Computed values

NiC2N2SeS [#8], up-up-down spin configuration
functional: revM06
largest spin moment on one atom: 1.623 μB

Ce2PdPt5Al4 intermetallic [#65], using the Ca2PdPt5Al4 cell parameters
functional: DFT (PBEsol)
largest spin moment on one atom: 0.719 μB

Cr2AgSe4 (chromium silver selenide) [#227], ↑↑↓↓ spin order
functional: r2SCAN meta-GGA
largest spin moment on one atom: 3.004 μB
energy relative to the parallel start: 107.4 meV per Cr atom

CrPTe3 [#12], +2% (001) biaxial strain
functional: HSE06 hybrid DFT
largest spin moment on one atom: 3.309 μB

VHf2SSe5 [#8], using the VPt2SSe5 cell parameters
functional: HSE06+D3(BJ)
largest spin moment on one atom: 1.364 μB

C12H14MnN4O14 [P-1], at 1.5 GPa
functional: r2SCAN+rVV10
largest spin moment on one atom: 3.959 μB

MgCr3VS8 [R3m]
functional: mTASK
largest spin moment on one atom: 3.310 μB

ReTe2Cl12 [#2], +2.4% uniaxial deformation along [001], cell otherwise fixed
functional: r2SCAN-L
largest spin moment on one atom: 2.220 μB

ilmenite nickel(II) titanate, pressurized to 8 GPa
functional: r2SCANh
largest spin moment on one atom: 1.685 μB
experimental value: NiTiO3 (trigonal, R-3) at ambient pressure: ordered moment 2.2 μB (for Ni, 4.2 K)

Pd9NiAg2 intermetallic [#123], -3% (001) biaxial strain
functional: TM
remark: doubtful: the k-mesh, or the interpolation on it, may be too coarse
largest spin moment on one atom: 0.911 μB

Re3Fe intermetallic [#194]
functional: DFT (PBEsol)
remark: doubtful
largest spin moment on one atom: 0.537 μB

MgZnPbMnO6 [#146]
functional: r2SCAN+rVV10
largest spin moment on one atom: 2.844 μB

MnCr2SiSe6 [#146], -2% (0001) biaxial strain
functional: HSE06 hybrid DFT
largest spin moment on one atom: 4.507 μB
energy relative to the unstrained cell: 7.834 meV/atom
mean in-plane stress, positive in tension: -3.094 GPa

BaCaMnO4 (barium calcium manganese oxide) [#42]
functional: HSE06 hybrid DFT
largest spin moment on one atom: 2.901 μB

infinite-layer YNiO2 [P4/mmm]
functional: LDA (VWN)
remark: doubtful
largest spin moment on one atom: 0.000 μB

CsAgRuCl6 [P312]
functional: DFT (PBEsol)
largest spin moment on one atom: 1.200 μB